Simulation summary

According to r²SCAN, a (2 1 1)-oriented tetragonal SnIn₂ZnP₄ surface in I-4, tetragonal has a surface formation energy of 0.9 J/m2.
According to r²SCAN, a (1 0 0)-oriented orthorhombic AlCuSc surface in Amm2, orthorhombic has a surface formation energy of 1.5 J/m2.